hybrid DFT (HSE06) gives Ag4In4Se5S3 (P1) an energy of mixing from AgInS2 and AgInSe2 in the Pna21 structure of 2.502 meV/atom.
MS1 predicts that an indium-on-aluminum substitution in ZrNbAlC (P6_3mc) (1-in-8 replacement) (remark: doubtful: it includes the strain energy of another functional's geometry) has a substitution energy of 0.09 eV.